Q: What does r2SCAN meta-GGA give for tetragonal EuCa₃Zn₂ (space group #99)?
A: The lowest ω_opt(Γ) (< 0 if imaginary) is 44.53 cm-1.

Q: What does PET-MAD-S 1.6 (machine-learned potential) give for Ga2AlBP4 (space group P3m1) (+1.5% biaxial strain in the (10-10) plane)?
A: The lowest ω_opt(Γ) (< 0 if imaginary) is 78.40 cm-1.

Q: What does OFR2 give for trigonal CsLiSnCl₆ (space group #149) (remark: doubtful)?
A: The hole conductivity effective mass (directional harmonic mean) is 4.718 m₀.

Task: estimate the GW (G0W0 from PBEsol) result for monoclinic Ga₂S₂Te (space group #9).
Answer: calculated electronic band gap 2.8 eV

Task: estimate the HISS result for monoclinic ordered Ga₀.₅Al₀.₅As₀.₇₅Sb₀.₂₅ (space group #5).
Answer: volume 24 Å³/atom

Q: What does r2SCAN+D3(BJ) give for tetragonal ordered Cs₀.₅Rb₁.₅Te (space group #115)?
A: The volume is 53 Å³/atom.

Task: estimate the HSE06 hybrid DFT result for Zn5S2SeTe2 (space group Cm) (-1% biaxial strain in the (001) plane).
Answer: calculated electronic band gap 1.9 eV

Q: What does HISS+SOC give for trigonal LaYCN₂O₂ (space group #156) (under 10 GPa) (remark: without LO-TO splitting)?
A: The ω_max(Γ) is 2259 cm-1.

Q: What does HSE06 hybrid DFT give for Cd3ZnS4 (space group P-4m2)?
A: The calculated lowest direct bandgap is 2.315 eV.

Task: estimate the HSE06 hybrid DFT result for tetragonal Cs₂AuCdI (space group #129) (under 2 GPa) (remark: without LO-TO splitting).
Answer: ω_max(Γ) 113 cm-1

Task: estimate the GGA-PBEsol result for hexagonal Ag₃Cu (space group #194) (cell parameters taken from Pt₃Cu).
Answer: room-temperature resistivity 2 micro-ohm cm

Task: estimate the r2SCAN meta-GGA result for Sc6Pd3LiAg2 (space group Immm).
Answer: density of states within about 0.4 eV of the Fermi energy 0.718 states/eV per atom, maximum phonon frequency at Γ (simulation cell) 381.1 cm-1 and mixing energy relative to Sc₂PdAg and Sc₂PdLi in the Fm-3m structure -2.506 meV/atom

Q: What does PET-OMat-S (machine-learned potential) give for orthorhombic Zr₂NbIr₂ (space group #71) (cell parameters taken from Zr₂NbCo₂) (remark: without LO-TO splitting)?
A: The ω_max(Γ) is 331 cm-1.

Q: What does GGA-PBEsol give for tetragonal MgBeZn₂O₄ (space group #121)?
A: The total (electronic + ionic) dielectric constant is 8.

Task: estimate the r2SCAN+rVV10 result for tetragonal ordered MnRu₂Al₁.₅In₁.₅ (space group #139) (cell parameters taken from Mn₂Fe₄Al₃In₃).
Answer: magnetization M 0.7 μ_B/atom

Q: What does GGA-PBEsol give for VRuPtAu (space group Pmmm) (-1.5% biaxial strain in the (100) plane)?
A: The magnetization M is 0.1 μ_B/atom.

Q: What does vdW-DF-cx give for tetragonal CaMgSe₂ (space group #123)?
A: The lowest ω_opt(Γ) (< 0 if imaginary) is 74.43 cm-1.

Task: estimate the Stillinger-Weber (force field) result for Hg3Zn3Se4Te2 (space group Cm) (remark: without LO-TO splitting).
Answer: ω_max(Γ) 301 cm-1

Q: What does PBEsol on HSE06 bands+SOC give for trigonal ordered AlAs₀.₅Sb₀.₅ (space group #156) (under 1.5 GPa)?
A: The isotropic average of the electron mobility at T = 300 K is 2961 cm² V⁻¹ s⁻¹, the μn (⊥ c, T = 300 K) is 3233 cm² V⁻¹ s⁻¹, the μe,∥c (300 K) is 2417 cm² V⁻¹ s⁻¹, the hole mobility μh at 300 K (averaged over directions) is 681.1 cm² V⁻¹ s⁻¹, the in-plane (ab) hole mobility at 300 K is 931.2 cm² V⁻¹ s⁻¹ and the 300 K hole mobility along the crystallographic c axis is 180.8 cm² V⁻¹ s⁻¹.

Q: What does GW (G0W0 from PBEsol) give for trigonal TlCdRhCl₆ (space group #149) (-0.5% (10-10) biaxial strain)?
A: The calculated lowest direct bandgap is 3.339 eV.

Task: estimate the GFN1-xTB (tight binding) result for cubic ordered In₀.₂₅Al₀.₇₅As (space group #215) ([001] axis strained by +1.6%, remaining dimensions unchanged).
Answer: E_strained − E_unstrained 1.469 meV/atom and uniaxial stress (tension positive) 1.298 GPa

Task: estimate the SCAN+rVV10 result for tetragonal CdZnSnSe₄ (space group #82).
Answer: calculated lowest direct bandgap 1.194 eV

Task: estimate the DD-r2SCANH result for monoclinic GeSiN₂O (space group #8).
Answer: calculated electronic band gap 6.8 eV

Q: What does DFT-LDA give for trigonal GaPSiS (space group #156) (remark: doubtful)?
A: The CBM effective mass is 0.30 m₀.